ordered RbCd0.5Hg0.5Sb in P-6m2 | PET-MAD-S 1.6 (machine-learned potential) | elastic tensor component C44 11.47 GPa | ν_VRH 0.221 | polycrystalline P-wave velocity 2.876 km s⁻¹ | isotropic aggregate VS 1.721 km s⁻¹ | elastic Debye temperature θD 170.3 K
MgHfAu2Si2 in P-6m2 | MACE-MPA-0 (machine-learned potential) | elastic tensor component C44 53.89 GPa | ν_VRH 0.300 | polycrystalline P-wave velocity 4.100 km s⁻¹ | isotropic aggregate VS 2.193 km s⁻¹ | elastic Debye temperature θD 281.0 K